First-principles data

When WCl₅ adsorbed on the clean W(110) surface (coverage 0.88 per nm², intact) is calculated with vdW-DF2 (remark: at best metastable, as a reacted form is lower in r2SCAN+rVV10), the d(W_ads–W_surf), shortest is 2.68 angstrom.